DFT results

[HSE06 ΔSCF on r2SCAN geometries] cadmium telluride, Ru atom occupying a Cd lattice site (Ru_Cd), charge +2, atom: Cd with 4 Te at 2.81 to 2.97 Å, 4.6 Å from the defect (remark: such values missed their lab check, which had only other elements): binding-energy shift of the Cd 3d photoemission peak from its position in the defect-free material = 0.53 eV